Ir7Zn intermetallic (space group Fm-3m), neutral C interstitial defect, 32-atom host supercell
functional: HSE06
remark: doubtful
density of electronic states g(E) within roughly 0.4 eV on either side of the Fermi level: 0.515 states/eV per atom